DFT results

ordered Hf0.5Ti0.5F3 in #225, O substituting for F, O doping level: 4.17% by DFT (PBEsol) -> unit cell dimension a 8.098 angstrom, avg. dopant–NN distance (2 neighbors) 1.894 angstrom, relative change in volume per atom -1.341 %